Computed values

CuLiSc4 (Cmmm, no. 65) was studied in PBEsol, where its V/N equals 19.9 Å^3/atom.